Relaxed structures from a DFT study of these cases:
- interstitial O in Al2Ti (Cmmm)
- interstitial O next to a vacancy of Ti in Al2Ti (Cmmm)
- interstitial O next to a vacancy of Al in Al2Ti (Cmmm)

They can include metastable forms and reference structures, such as a clean host or a free molecule. Learned potentials proposed many of the starting structures, and made any amorphous part.

A periodic cell (Al144OTi71), relaxed in r2SCAN:
216
Lattice="-11.747 0 11.9692 11.747 0 11.9692 -11.747 12.0779 0" pbc="T T T"
Al -7.926 8.179 1.904
Al -0.02 0.047 1.989
Al -1.966 2.094 1.995
Al -3.922 3.96 1.995
Al -5.933 6.034 1.982
Al -9.789 10.178 1.983
Al -1.954 0 3.987
Al 1.958 0.036 3.987
Ti -3.916 1.888 3.995
Ti -0.011 1.911 3.996
Ti -5.873 4.143 3.984
Ti -1.964 4.152 3.989
Al -7.835 6.005 4.012
Al -3.932 6.044 3.981
Ti -9.789 7.947 4.016
Ti -5.922 7.924 3.965
Ti -11.715 10.179 3.952
Ti -7.863 10.179 3.952
Al -5.872 2.077 5.988
Al -1.961 2.085 5.985
Al 1.958 2.09 5.982
Al -7.826 3.948 5.993
Al -3.917 3.957 5.985
Al -0.004 3.962 5.986
Al -9.789 6.035 5.998
Al -5.877 6.041 5.981
Al -1.964 6.042 5.983
Al -11.744 8.126 5.993
Al -7.834 8.126 5.993
Al -3.93 8.123 5.975
Al -13.693 9.989 5.974
Al -9.789 10.002 5.983
Al -5.885 9.989 5.974
Al -15.659 12.071 5.983
Al -11.743 12.076 5.975
Al -7.835 12.076 5.975
Ti -7.829 1.889 7.984
Ti -3.915 1.885 7.973
Ti 0 1.885 7.968
Ti 3.916 1.885 7.968
Ti -9.789 4.149 7.982
Ti 1.958 4.14 7.97
Ti -5.873 4.151 7.979
Ti -1.952 4.159 7.983
Al -11.748 6.041 7.983
Al -7.83 6.041 7.983
Al -3.917 6.041 7.977
Al 0.005 6.047 7.991
Ti -13.704 7.929 7.983
Ti -9.789 7.932 7.988
Ti -5.874 7.929 7.983
Ti -1.965 7.931 7.973
Ti -15.66 10.182 7.978
Ti -11.748 10.189 7.985
Ti -7.831 10.189 7.985
Ti -3.919 10.182 7.978
Al -17.62 12.069 7.982
Al -13.704 12.074 7.975
Al -9.789 12.077 7.973
Al -5.874 12.074 7.975
Al -7.822 0.011 9.978
Al -0.002 -0.001 9.971
Al 3.918 -0.001 9.971
Al -9.789 2.093 9.97
Al -5.868 2.087 9.969
Al -1.958 2.078 9.962
Al 1.958 2.077 9.961
Al 5.874 2.078 9.962
Al -11.75 3.961 9.972
Al -7.828 3.961 9.972
Al -3.914 3.957 9.967
Al -0.002 3.953 9.962
Al 3.918 3.953 9.962
Al -13.71 6.04 9.976
Al -9.789 6.042 9.976
Al -5.868 6.04 9.976
Al -1.954 6.044 9.977
Al 1.958 6.067 9.999
Al -15.67 8.12 9.978
Al -11.75 8.123 9.979
Al -7.829 8.123 9.979
Al -3.909 8.12 9.978
Al 0.027 8.113 10.015
Al -17.624 9.984 9.982
Al -13.708 9.993 9.976
Al -9.789 9.996 9.976
Al -5.871 9.993 9.976
Al -1.955 9.984 9.982
Al -15.662 12.076 9.97
Al -3.917 12.076 9.97
Ti 1.958 4.117 11.931
Al 0.021 6.028 11.924
Al 3.895 6.028 11.924
Al -9.789 0.026 11.957
Al -5.857 0.021 11.966
Al 1.958 0 11.968
Al 9.773 0.021 11.966
Ti -11.754 1.909 11.96
Ti -7.824 1.909 11.96
Ti -3.911 1.896 11.965
Ti -0.006 1.883 11.965
Ti 3.922 1.883 11.965
Ti 7.826 1.896 11.965
Ti -1.974 4.126 11.961
Ti 5.889 4.126 11.961
Ti -13.71 4.152 11.967
Ti -9.789 4.159 11.966
Ti -5.868 4.152 11.967
Al -15.674 6.038 11.975
Al -11.75 6.043 11.971
Al -7.828 6.043 11.971
Al -3.904 6.038 11.975
Ti -17.643 7.922 11.98
Ti -13.715 7.928 11.971
Ti -9.789 7.93 11.969
Ti -5.863 7.928 11.971
Ti -1.936 7.922 11.98
Ti -19.566 10.235 11.975
Ti -15.666 10.192 11.968
Ti -11.748 10.189 11.969
Ti -7.83 10.189 11.969
Ti -3.913 10.192 11.968
Ti -0.012 10.235 11.975
Al -13.706 12.075 11.968
Al -5.872 12.075 11.968
Al 1.958 5.816 13.93
O 1.958 7.613 13.914
Al 0.095 8.179 13.873
Al -7.812 0.047 13.958
Al -9.789 2.102 13.964
Al -5.866 2.094 13.964
Al -1.963 2.07 13.967
Al 1.958 2.086 13.966
Al 5.878 2.07 13.967
Al -0.012 3.931 13.958
Al 3.927 3.931 13.958
Al -11.749 3.968 13.964
Al -7.83 3.968 13.964
Al -3.909 3.96 13.965
Al -13.711 6.04 13.964
Al -9.789 6.045 13.965
Al -5.867 6.04 13.964
Al -1.898 6.034 13.952
Al -15.686 8.117 13.963
Al -11.75 8.123 13.964
Al -7.828 8.123 13.964
Al -3.893 8.117 13.963
Al -17.625 9.998 13.955
Al -13.712 9.991 13.963
Al -9.789 9.992 13.964
Al -5.867 9.991 13.963
Al -1.953 9.998 13.955
Al -15.666 12.077 13.965
Al -11.748 12.074 13.965
Al -7.83 12.074 13.965
Al -3.912 12.077 13.965
Ti -1.909 7.924 15.934
Al -5.878 0 15.956
Ti -7.82 1.911 15.965
Ti -3.916 1.888 15.964
Ti -0.003 1.876 15.965
Ti 3.919 1.876 15.965
Ti -1.958 4.143 15.954
Ti 1.958 4.12 15.99
Ti -9.789 4.16 15.963
Ti -5.868 4.152 15.958
Al -11.751 6.044 15.959
Al -7.827 6.044 15.959
Al -3.899 6.044 15.95
Al 0.004 6.005 15.981
Ti -13.716 7.929 15.957
Ti -9.789 7.93 15.966
Ti -5.863 7.929 15.957
Ti -15.672 10.185 15.956
Ti -11.748 10.185 15.959
Ti -7.83 10.185 15.959
Ti -3.907 10.185 15.956
Al -13.708 12.071 15.961
Al -9.789 12.071 15.966
Al -5.87 12.071 15.961
Al -3.902 8.123 17.944
Al -5.871 2.085 17.954
Al -1.96 2.077 17.958
Al 1.958 2.072 17.964
Al -0.006 3.948 17.962
Al -7.827 3.962 17.955
Al -3.914 3.957 17.954
Al -9.789 6.04 17.956
Al -5.868 6.042 17.952
Al -1.955 6.041 17.95
Al -11.752 8.122 17.956
Al -7.827 8.122 17.956
Al -13.708 9.989 17.954
Al -9.789 9.991 17.96
Al -5.87 9.989 17.954
Al -15.666 12.071 17.952
Al -11.747 12.068 17.963
Al -7.831 12.068 17.963
Ti -3.916 1.885 19.942
Ti -1.958 4.151 19.948
Al -3.914 6.041 19.946
Ti -9.789 7.93 19.947
Ti -5.866 7.931 19.943
Ti -0.003 1.889 19.953
Ti -5.879 4.159 19.952
Al -7.836 6.047 19.96
Ti -11.742 10.171 19.976
Ti -7.837 10.171 19.976
Al -13.705 12.069 19.951
Al -9.789 12.071 19.964
Al -0.009 0.011 21.947
Al -1.964 2.087 21.938
Al -3.917 3.957 21.936
Al -5.877 6.044 21.946
Al -7.858 8.113 21.984
Al -9.789 10.001 21.969

A periodic cell (Al144OTi71), relaxed in r2SCAN:
216
Lattice="-11.747 0 11.9692 11.747 0 11.9692 -11.747 12.0779 0" pbc="T T T"
Al -0.008 0.011 1.978
Al -1.961 2.09 1.992
Al -3.919 3.961 1.996
Al -5.882 6.052 1.989
Al -7.842 8.117 1.971
Al -9.757 10.032 1.994
Ti -11.738 10.172 3.931
Ti -3.916 1.891 3.99
Ti -0.001 1.891 3.982
Ti -1.958 4.149 3.987
Ti -5.881 4.159 3.983
Al -7.834 6.044 3.982
Al -3.912 6.04 3.993
Ti -9.791 7.926 3.974
Ti -5.861 7.93 3.999
Ti -7.823 10.177 3.974
Al -13.703 12.074 3.979
Al -9.785 12.074 3.971
Al -5.871 2.084 5.985
Al -1.956 2.083 5.979
Al 1.96 2.079 5.974
Al -7.828 3.953 5.986
Al -3.913 3.957 5.985
Al 0 3.954 5.982
Al -9.79 6.036 5.98
Al -5.873 6.037 5.985
Al -1.953 6.039 5.994
Al -11.747 8.122 5.965
Al -7.831 8.122 5.978
Al -3.91 8.122 5.998
Al -13.696 9.99 5.965
Al -9.791 9.991 5.97
Al -5.872 9.992 5.986
Al -15.659 12.075 5.979
Al -11.743 12.067 5.967
Al -7.831 12.073 5.976
Al 5.871 0 7.978
Ti -7.825 1.889 7.982
Ti -3.911 1.889 7.976
Ti 0.004 1.882 7.967
Ti 3.915 1.885 7.972
Ti -9.787 4.149 7.978
Ti -5.873 4.146 7.981
Ti 1.962 4.135 7.964
Ti -1.947 4.153 7.986
Al -11.747 6.039 7.975
Al -7.834 6.038 7.975
Al -3.916 6.037 7.983
Al 0.009 6.026 7.995
Ti -13.701 7.931 7.973
Ti -9.793 7.93 7.97
Ti -5.882 7.928 7.979
Ti -1.952 7.923 8.012
Ti -15.655 10.186 7.973
Ti -11.745 10.187 7.974
Ti -7.836 10.188 7.975
Ti -3.916 10.187 7.988
Al -17.614 12.074 7.979
Al -13.7 12.076 7.972
Al -9.789 12.075 7.97
Al -7.814 0.004 9.98
Al -3.907 0.001 9.971
Al 0.003 0.005 9.972
Al 3.911 0.004 9.972
Al 7.823 0.007 9.976
Al -9.786 2.083 9.974
Al -5.867 2.083 9.974
Al -1.95 2.088 9.97
Al 1.96 2.09 9.967
Al 5.868 2.088 9.971
Al -11.746 3.957 9.974
Al -7.833 3.953 9.973
Al -3.913 3.953 9.976
Al 0.012 3.967 9.964
Al 3.912 3.964 9.974
Al -13.703 6.041 9.972
Al -9.792 6.04 9.972
Al -5.886 6.035 9.972
Al -1.96 6.033 9.984
Al 1.978 6.046 9.983
Al -15.655 8.122 9.969
Al -11.746 8.124 9.971
Al -7.839 8.123 9.972
Al -3.945 8.117 9.971
Al 0.057 8.106 9.982
Al -17.609 9.986 9.977
Al -13.699 9.996 9.971
Al -9.791 9.996 9.972
Al -5.885 9.999 9.974
Al -1.983 9.999 9.985
Al -5.851 0.01 11.969
Al -1.95 0.007 11.969
Al 1.956 0.01 11.969
Al 5.865 0.007 11.969
Al 9.77 0.02 11.969
Ti -11.739 1.894 11.969
Ti -7.831 1.886 11.969
Ti -3.907 1.895 11.969
Ti 0.003 1.91 11.969
Ti 3.913 1.903 11.969
Ti 7.821 1.901 11.969
Ti -9.791 4.146 11.969
Ti -5.882 4.143 11.969
Ti -13.707 4.154 11.969
Ti -1.951 4.16 11.969
Ti 1.97 4.162 11.969
Ti 5.874 4.151 11.969
Al -15.663 6.041 11.969
Al -11.747 6.04 11.969
Al -7.84 6.036 11.969
Al -3.944 6.017 11.969
Al 0.067 6.063 11.969
Al 3.869 6.115 11.969
Ti -17.603 7.934 11.969
Ti -13.704 7.93 11.969
Ti -9.792 7.93 11.969
Ti -5.89 7.925 11.969
Ti -2.067 7.923 11.969
O 0.086 8.001 11.969
Ti -19.543 10.197 11.969
Ti -15.652 10.192 11.969
Ti -11.744 10.192 11.969
Ti -7.837 10.192 11.969
Ti -3.926 10.193 11.969
Ti -0.032 10.207 11.969
Al -21.532 12.049 11.969
Al -7.814 0.004 13.959
Al -3.907 0.001 13.967
Al 0.003 0.005 13.966
Al 3.911 0.004 13.966
Al 7.823 0.007 13.963
Al -9.786 2.083 13.965
Al -5.867 2.083 13.964
Al -1.95 2.088 13.968
Al 1.96 2.09 13.971
Al 5.868 2.088 13.968
Al -11.746 3.957 13.965
Al -7.833 3.953 13.966
Al -3.913 3.953 13.963
Al 0.012 3.967 13.974
Al 3.912 3.964 13.965
Al -13.703 6.041 13.966
Al -9.792 6.04 13.966
Al -5.886 6.035 13.966
Al -1.96 6.033 13.955
Al 1.978 6.046 13.956
Al -15.655 8.122 13.97
Al -11.746 8.124 13.967
Al -7.839 8.123 13.967
Al -3.945 8.117 13.968
Al 0.057 8.106 13.957
Al -17.609 9.986 13.962
Al -13.699 9.996 13.967
Al -9.791 9.996 13.966
Al -5.885 9.999 13.965
Al -1.983 9.999 13.954
Al 0.009 6.026 15.944
Ti -1.952 7.923 15.926
Al 5.871 0 15.961
Ti -7.825 1.889 15.956
Ti -3.911 1.889 15.963
Ti 0.004 1.882 15.971
Ti 3.915 1.885 15.967
Ti -9.787 4.149 15.96
Ti -5.873 4.146 15.958
Ti 1.962 4.135 15.974
Ti -1.947 4.153 15.953
Al -11.747 6.039 15.964
Al -7.834 6.038 15.963
Al -3.916 6.037 15.955
Ti -13.701 7.931 15.966
Ti -9.793 7.93 15.969
Ti -5.882 7.928 15.96
Ti -15.655 10.186 15.966
Ti -11.745 10.187 15.965
Ti -7.836 10.188 15.964
Ti -3.916 10.187 15.951
Al -17.614 12.074 15.959
Al -13.7 12.076 15.967
Al -9.789 12.075 15.969
Al -1.953 6.039 17.945
Al -3.91 8.122 17.941
Al -5.871 2.084 17.954
Al -1.956 2.083 17.959
Al 1.96 2.079 17.965
Al -7.828 3.953 17.952
Al -3.913 3.957 17.954
Al 0 3.954 17.956
Al -9.79 6.036 17.958
Al -5.873 6.037 17.953
Al -11.747 8.122 17.973
Al -7.831 8.122 17.96
Al -13.696 9.99 17.973
Al -9.791 9.991 17.969
Al -5.872 9.992 17.952
Al -15.659 12.075 17.959
Al -11.743 12.067 17.972
Al -7.831 12.073 17.962
Ti -3.916 1.891 19.949
Al -3.912 6.04 19.945
Ti -5.861 7.93 19.94
Ti -0.001 1.891 19.957
Ti -1.958 4.149 19.951
Ti -5.881 4.159 19.956
Al -7.834 6.044 19.957
Ti -9.791 7.926 19.965
Ti -11.738 10.172 20.007
Ti -7.823 10.177 19.964
Al -13.703 12.074 19.96
Al -9.785 12.074 19.968
Al -1.961 2.09 21.947
Al -3.919 3.961 21.943
Al -5.882 6.052 21.95
Al -9.757 10.032 21.944
Al -0.008 0.011 21.96
Al -7.842 8.117 21.968

A periodic cell (Al143OTi72), relaxed in r2SCAN:
216
Lattice="-11.747 0 11.9692 11.747 0 11.9692 -11.747 12.0779 0" pbc="T T T"
Al 0.013 0.028 1.952
Al -1.964 2.091 1.995
Al -3.915 3.957 1.999
Al -5.866 6.032 1.995
Al -7.807 8.1 1.994
Al -9.789 10.054 1.972
Ti -9.789 7.939 3.931
Ti -11.73 10.204 3.936
Ti -7.848 10.204 3.936
Al -1.953 0.003 3.973
Al 1.958 0.03 3.969
Ti -3.919 1.89 3.992
Ti 0.001 1.898 3.982
Ti -5.872 4.149 3.991
Ti -1.957 4.155 3.993
Al -7.832 6.038 3.983
Al -3.912 6.043 3.995
Ti -5.873 7.93 3.984
Al -3.916 -0.001 5.985
Al 0.004 0 5.969
Al 3.912 0 5.969
Al -5.875 2.083 5.989
Al -1.956 2.083 5.98
Al 1.958 2.084 5.982
Al -7.832 3.957 5.982
Al -3.916 3.957 5.985
Al 0 3.957 5.987
Al -9.789 6.047 5.971
Al -5.877 6.043 5.98
Al -1.954 6.043 5.989
Al -11.739 8.131 5.963
Al -7.839 8.131 5.963
Al -3.916 8.129 5.985
Al -13.697 9.997 5.968
Al -9.789 10.001 5.957
Al -5.881 9.997 5.968
Al -5.878 0.003 7.996
Ti -7.832 1.898 7.987
Ti -3.912 1.89 7.977
Ti -0.001 1.887 7.978
Ti 3.917 1.887 7.978
Ti -1.96 4.149 7.978
Ti 1.958 4.143 7.981
Ti -9.789 4.151 7.978
Ti -5.874 4.155 7.976
Al -11.744 6.044 7.972
Al -7.835 6.044 7.972
Al -3.919 6.043 7.974
Al 0.001 6.038 7.987
Ti -13.697 7.933 7.971
Ti -9.789 7.934 7.97
Ti -5.882 7.933 7.971
Ti -1.959 7.93 7.985
Ti -15.655 10.19 7.979
Ti -11.743 10.187 7.972
Ti -7.836 10.187 7.972
Ti -3.924 10.19 7.979
Al -13.7 12.076 7.972
Al -9.789 12.076 7.969
Al -5.878 12.076 7.972
Al -7.845 0.028 10.017
Al -3.906 0.003 9.973
Al 7.822 0.003 9.973
Al -9.789 2.066 10.003
Al -5.868 2.091 9.974
Al -1.957 2.082 9.972
Al 1.958 2.077 9.971
Al 5.873 2.082 9.972
Al -0.002 3.945 9.973
Al 3.918 3.945 9.973
Al -11.746 3.958 9.97
Al -7.833 3.958 9.97
Al -3.917 3.957 9.97
Al -13.699 6.043 9.97
Al -9.789 6.041 9.973
Al -5.879 6.043 9.97
Al -1.966 6.032 9.974
Al 1.958 6.014 9.983
Al -15.654 8.122 9.973
Al -11.744 8.123 9.971
Al -7.835 8.123 9.971
Al -3.925 8.122 9.973
Al -0.024 8.1 9.975
Al -17.597 9.997 9.971
Al -13.699 9.994 9.973
Al -9.789 9.994 9.97
Al -5.879 9.994 9.973
Al -1.981 9.997 9.971
Al -11.745 12.075 9.971
Al -7.833 12.075 9.971
Al -5.864 0.022 11.969
Al -1.953 0 11.969
Al 5.869 0 11.969
Al 9.78 0.022 11.969
Ti -11.77 1.916 11.969
Ti -7.809 1.916 11.969
Ti -3.911 1.894 11.969
Ti 0.001 1.885 11.969
Ti 3.915 1.885 11.969
Ti 7.826 1.894 11.969
Ti -9.789 4.13 11.969
Ti -1.967 4.143 11.969
Ti 1.958 4.129 11.969
Ti 5.883 4.143 11.969
Ti -13.704 4.157 11.969
Ti -5.875 4.157 11.969
Al -15.657 6.039 11.969
Al -11.742 6.038 11.969
Al -7.837 6.038 11.969
Al -3.922 6.039 11.969
Al -0.01 6.014 11.969
Al 3.925 6.014 11.969
Ti -17.621 7.921 11.969
Ti -13.701 7.929 11.969
Ti -9.789 7.931 11.969
Ti -5.878 7.929 11.969
Ti -1.958 7.921 11.969
Ti 1.958 7.865 11.969
O 1.958 10.039 11.969
Ti -19.491 10.167 11.969
Ti -15.66 10.197 11.969
Ti -11.745 10.187 11.969
Ti -7.834 10.187 11.969
Ti -3.918 10.197 11.969
Ti -0.088 10.167 11.969
Al -9.789 12.075 11.969
Al -7.845 0.028 13.921
Al -9.789 2.066 13.935
Al -3.906 0.003 13.966
Al 7.822 0.003 13.966
Al -5.868 2.091 13.964
Al -1.957 2.082 13.967
Al 1.958 2.077 13.968
Al 5.873 2.082 13.967
Al -0.002 3.945 13.966
Al 3.918 3.945 13.966
Al -11.746 3.958 13.968
Al -7.833 3.958 13.968
Al -3.917 3.957 13.968
Al -13.699 6.043 13.968
Al -9.789 6.041 13.966
Al -5.879 6.043 13.968
Al -1.966 6.032 13.965
Al 1.958 6.014 13.956
Al -15.654 8.122 13.965
Al -11.744 8.123 13.967
Al -7.835 8.123 13.967
Al -3.925 8.122 13.965
Al -0.024 8.1 13.963
Al -17.597 9.997 13.967
Al -13.699 9.994 13.966
Al -9.789 9.994 13.969
Al -5.879 9.994 13.966
Al -1.981 9.997 13.967
Al -11.745 12.075 13.968
Al -7.833 12.075 13.968
Al -5.878 0.003 15.942
Ti -7.832 1.898 15.951
Ti -3.912 1.89 15.962
Ti -0.001 1.887 15.961
Ti 3.917 1.887 15.961
Ti -1.96 4.149 15.961
Ti 1.958 4.143 15.958
Ti -9.789 4.151 15.96
Ti -5.874 4.155 15.963
Al -11.744 6.044 15.967
Al -7.835 6.044 15.967
Al -3.919 6.043 15.964
Al 0.001 6.038 15.952
Ti -13.697 7.933 15.967
Ti -9.789 7.934 15.968
Ti -5.882 7.933 15.967
Ti -1.959 7.93 15.953
Ti -15.655 10.19 15.959
Ti -11.743 10.187 15.966
Ti -7.836 10.187 15.966
Ti -3.924 10.19 15.959
Al -13.7 12.076 15.967
Al -9.789 12.076 15.969
Al -5.878 12.076 15.967
Al -5.875 2.083 17.949
Al -1.954 6.043 17.949
Al -3.916 -0.001 17.954
Al 0.004 0 17.969
Al 3.912 0 17.969
Al -1.956 2.083 17.959
Al 1.958 2.084 17.956
Al -7.832 3.957 17.956
Al -3.916 3.957 17.954
Al 0 3.957 17.951
Al -9.789 6.047 17.968
Al -5.877 6.043 17.959
Al -11.739 8.131 17.976
Al -7.839 8.131 17.976
Al -3.916 8.129 17.954
Al -13.697 9.997 17.97
Al -9.789 10.001 17.982
Al -5.881 9.997 17.97
Ti -3.919 1.89 19.946
Ti -5.872 4.149 19.947
Ti -1.957 4.155 19.945
Al -3.912 6.043 19.943
Al -1.953 0.003 19.965
Al 1.958 0.03 19.969
Ti 0.001 1.898 19.956
Al -7.832 6.038 19.956
Ti -9.789 7.939 20.007
Ti -5.873 7.93 19.955
Ti -11.73 10.204 20.002
Ti -7.848 10.204 20.002
Al -1.964 2.091 21.944
Al -3.915 3.957 21.94
Al -5.866 6.032 21.943
Al -7.807 8.1 21.944
Al 0.013 0.028 21.987
Al -9.789 10.054 21.966

A periodic cell (Al143OTi72), relaxed in r2SCAN:
216
Lattice="-11.747 0 11.9692 11.747 0 11.9692 -11.747 12.0779 0" pbc="T T T"
O 0 1.572 1.995
Al -1.896 2.115 1.995
Al -3.908 3.963 1.995
Al -5.872 6.038 1.995
Al -7.847 8.129 1.995
Al -9.829 10.024 1.995
Ti -3.868 1.877 3.964
Ti 0 1.915 3.984
Ti -5.868 4.148 3.986
Ti -1.93 4.153 3.977
Al -7.832 6.035 3.989
Al -3.915 6.043 3.989
Ti -9.795 7.922 3.997
Ti -5.878 7.93 3.988
Ti -11.747 10.127 4.004
Ti -7.834 10.174 3.986
Al -13.689 12.034 3.993
Al -9.805 12.034 3.993
Al -3.903 -0.001 5.977
Al 3.903 -0.001 5.977
Al -5.86 2.08 5.974
Al -1.96 2.089 5.988
Al 1.96 2.089 5.988
Al -7.827 3.95 5.982
Al -3.91 3.949 5.979
Al 0 3.965 5.987
Al -9.787 6.032 5.988
Al -5.873 6.034 5.983
Al -1.958 6.043 5.982
Al -11.747 8.105 5.999
Al -7.828 8.117 5.989
Al -3.921 8.123 5.986
Al -13.71 9.982 5.99
Al -9.784 9.982 5.99
Al -5.878 9.994 5.984
Al -11.747 12.066 5.962
Al -5.874 0.001 7.979
Al -1.959 -0.001 7.976
Al 1.959 -0.001 7.976
Al 5.874 0.001 7.979
Ti -7.83 1.887 7.975
Ti -3.917 1.887 7.984
Ti 0 1.882 7.968
Ti 3.917 1.887 7.984
Ti -9.787 4.147 7.979
Ti -5.874 4.143 7.979
Ti -1.96 4.147 7.98
Ti 1.96 4.147 7.98
Al -11.747 6.038 7.982
Al -7.829 6.033 7.982
Al -3.918 6.033 7.977
Al 0 6.038 7.977
Ti -13.71 7.925 7.984
Ti -9.784 7.925 7.984
Ti -5.874 7.923 7.979
Ti -1.963 7.925 7.975
Ti -15.666 10.191 7.981
Ti -11.747 10.189 7.97
Ti -7.828 10.191 7.981
Ti -3.919 10.191 7.978
Al -7.844 -0.001 9.982
Al -3.921 0.001 9.976
Al 0 0.001 9.971
Al 3.921 0.001 9.976
Al 7.844 -0.001 9.982
Al -9.787 2.089 9.971
Al -5.887 2.08 9.985
Al -1.958 2.081 9.974
Al 1.958 2.081 9.974
Al 5.887 2.08 9.985
Al -7.837 3.949 9.98
Al -3.921 3.95 9.977
Al 3.921 3.95 9.977
Al -11.747 3.965 9.972
Al 0 3.951 9.971
Al -13.705 6.043 9.977
Al -9.789 6.043 9.977
Al -5.874 6.034 9.976
Al -1.96 6.032 9.971
Al 1.96 6.032 9.971
Al -15.668 8.123 9.973
Al -11.747 8.131 9.969
Al -7.826 8.123 9.973
Al -3.919 8.117 9.97
Al 0 8.105 9.96
Al -17.625 9.994 9.975
Al -13.706 9.999 9.971
Al -9.788 9.999 9.971
Al -5.869 9.994 9.975
Al -1.963 9.982 9.968
Al -5.888 0.001 11.974
Al -1.961 0.002 11.969
Al 1.961 0.002 11.969
Al 5.888 0.001 11.974
Ti -11.747 1.915 11.975
Ti -7.879 1.877 11.995
Ti -3.924 1.888 11.971
Ti 0 1.888 11.971
Ti 3.924 1.888 11.971
Ti 7.879 1.877 11.995
Ti -5.879 4.148 11.973
Ti -1.959 4.144 11.969
Ti 1.959 4.144 11.969
Ti 5.879 4.148 11.973
Ti -13.677 4.153 11.982
Ti -9.817 4.153 11.982
Al -15.662 6.043 11.97
Al -7.832 6.043 11.97
Al -3.915 6.035 11.97
Al 0 6.03 11.968
Al 3.915 6.035 11.97
Al -11.747 6.077 11.963
Ti -17.625 7.93 11.971
Ti -13.714 7.948 11.962
Ti -9.78 7.948 11.962
Ti -5.869 7.93 11.971
Ti -1.952 7.922 11.962
Ti 1.952 7.922 11.962
Ti 0 10.127 11.955
Ti -19.581 10.174 11.973
Ti -15.666 10.189 11.966
Ti -11.747 10.196 11.968
Ti -7.828 10.189 11.966
Ti -3.913 10.174 11.973
Al -21.552 12.034 11.966
Al -1.942 12.034 11.966
Al -3.924 0 13.964
Al 0 0.002 13.964
Al 3.924 0 13.964
Al -9.851 2.115 13.964
Al -5.896 2.08 13.964
Al -1.961 2.081 13.964
Al 1.961 2.081 13.964
Al 5.896 2.08 13.964
Al 0 3.949 13.964
Al -7.839 3.963 13.964
Al -3.92 3.951 13.964
Al 3.921 3.951 13.964
Al -11.747 4.086 13.964
Al -5.875 6.038 13.964
Al -1.954 6.033 13.964
Al 1.954 6.033 13.964
Al -13.711 6.074 13.964
Al -9.783 6.074 13.964
Al -15.668 8.129 13.964
Al -11.747 8.139 13.964
Al -7.826 8.129 13.964
Al -3.9 8.129 13.964
Al 0 8.133 13.964
Al -17.623 9.995 13.964
Al -13.707 10.004 13.964
Al -9.787 10.004 13.964
Al -5.871 9.995 13.964
Al -1.918 10.024 13.964
Al -19.613 12.062 13.964
Al -3.881 12.062 13.964
Ti -7.879 1.877 15.933
Ti -9.817 4.153 15.946
Al -5.888 0.001 15.954
Al -1.961 0.002 15.959
Al 1.961 0.002 15.959
Al 5.888 0.001 15.954
Ti -3.924 1.888 15.957
Ti 0 1.888 15.957
Ti 3.924 1.888 15.957
Ti -5.879 4.148 15.956
Ti -1.959 4.144 15.959
Ti 1.959 4.144 15.959
Al -7.832 6.043 15.958
Al -3.915 6.035 15.958
Al 0 6.03 15.96
Al -11.747 6.077 15.965
Ti -13.714 7.948 15.966
Ti -9.78 7.948 15.966
Ti -5.869 7.93 15.957
Ti -1.952 7.922 15.966
Ti -15.666 10.189 15.962
Ti -11.747 10.196 15.96
Ti -7.828 10.189 15.962
Ti -3.913 10.174 15.956
Al -5.887 2.08 17.943
Al -7.837 3.949 17.948
Al -3.921 0.001 17.952
Al 0 0.001 17.957
Al 3.921 0.001 17.952
Al -1.958 2.081 17.955
Al 1.958 2.081 17.955
Al -3.921 3.95 17.951
Al 0 3.951 17.957
Al -9.789 6.043 17.952
Al -5.874 6.034 17.952
Al -1.96 6.032 17.957
Al -11.747 8.131 17.959
Al -7.826 8.123 17.955
Al -3.919 8.117 17.958
Al -13.706 9.999 17.958
Al -9.788 9.999 17.958
Al -5.869 9.994 17.954
Ti -3.917 1.887 19.944
Ti -5.874 4.143 19.949
Ti -1.96 4.147 19.948
Al -7.829 6.033 19.946
Ti -9.784 7.925 19.944
Ti -5.874 7.923 19.949
Ti -7.828 10.191 19.947
Al -1.959 -0.001 19.952
Al 1.959 -0.001 19.952
Ti 0 1.882 19.96
Al -3.918 6.033 19.951
Ti -11.747 10.189 19.959
Al -1.96 2.089 21.94
Al -3.91 3.949 21.95
Al -5.873 6.034 21.945
Al -7.828 8.117 21.939
Al -9.784 9.982 21.938
Al -11.747 12.066 21.966
